Ag substituting for one W atom in the first layer of the W(110) surface
functional: BEEF-vdW on rescaled rev-vdW-DF2 geometries
remark: the same calculation in rev-vdW-DF2 missed its lab check on pure metals
Ag-for-W substitution energy vs. solid silver and tungsten: 0.52 eV
E_segr from a like site at 4.4 Å depth to this site (negative if exothermic): -2.08 eV

monoclinic hafnium oxide in P21/c, Hf-site Ti (TiHf), net spin 1 μB at charge -1 and 2 μB at charge -2
functional: HSE06 + one-dimensional multiphonon theory
remark: such values missed their lab check badly, and real capture can be far faster
direct nonradiative multiphonon electron capture cross section at T = 300 K, initial charge state -1: 2.1e-17 cm²
direct nonradiative multiphonon electron capture cross section at T = 150 K, initial charge state -1: 4e-18 cm²
direct nonradiative multiphonon electron capture cross section at T = 450 K, initial charge state -1: 4.8e-17 cm²
direct multiphonon electron capture coefficient at 300 K for the defect in charge state -1: 1.9e-10 cm³/s
local Arrhenius activation energy of the electron-capture cross-section σn at about 300 K, trap charge -1 before capture: 0.06 eV

the reaction Ru(hfac)(CO)* → Ru(hfac)* + CO* on Ru(0001), hfac: hexafluoroacetylacetonate
functional: r2SCAN+rVV10//rev-vdW-DF2
remark: this method puts whole depositions too far uphill
reaction energy E_rxn, non-interacting separate adsorbates: -0.06 eV

AlN(0001) with 0.75 ML NH2 + 0.25 ML NH3 on the surface Al atoms, reaction N-H* + Ru(acac)3 → N-Ru(acac)2* + Hacac (Ru(acac)3 = tris(acetylacetonato)ruthenium), 1.00 nm² cell, gas at 10 Pa
functional: transition-state theory on r2SCAN+rVV10
remark: this method missed its lab check on sticking probabilities; a higher saddle may lie on the way; crowded by its periodic images; the polar slab has an unscreened field
log10 of the net rate per site in s⁻¹ at 150 °C, for this reaction in the absence of competing ones: -9.5
log10 of the net rate per site in s⁻¹ at 250 °C, for this reaction in the absence of competing ones: -8.6
log10 of the net rate per site in s⁻¹ at 350 °C, for this reaction in the absence of competing ones: -8.0
log10 of the net rate per site in s⁻¹ at 450 °C, for this reaction in the absence of competing ones: -7.5